- one Sc atom on a free-standing 1H-WSe<sub>2</sub> sheet with an O impurity on one Se site of the upper surface: RPBE on r2SCAN+rVV10 geometries (remark: not checked against measurements) activation energy for passing through the sheet from above, starting from the landing site 3.13 eV, energy barrier for penetration through the sheet from below, measured from the landing site 1.83 eV
- one Zn atom on free-standing monolayer 1H-WSe2 with O in place of one Se of the upper face: HSE06+rVV10 on r2SCAN+rVV10 geometries (remark: not checked against measurements) activation energy for passing through the sheet from above, starting from the landing site 4.12 eV, energy barrier for penetration through the sheet from below, measured from the landing site 3.95 eV
- one Zr atom on free-standing monolayer 1H-MoSe2 with a vacancy of one Mo and all its six Se neighbours: rev-vdW-DF2 on r2SCAN+rVV10 geometries (remark: not checked against measurements; the empty opening is metastable; a trap on the path costs more to leave; leaving the opening costs more) energy barrier for passing through the monolayer from the landing site 0.00 eV
- isolated Pb atom on substrate-free single-layer h-BN with a 21.8° misorientation tilt boundary of pentagons and heptagons having homonuclear N-N bonds: HSE06+rVV10 on r2SCAN+rVV10 geometries (remark: not checked against measurements) activation energy for passing through the sheet from above, starting from the landing site 5.32 eV, energy barrier for penetration through the sheet from below, measured from the landing site 5.31 eV